NaAg₁₁Sb₄O₁₆ [P2] was studied in DFT (r2SCAN), where its me* equals 0.41 mₑ.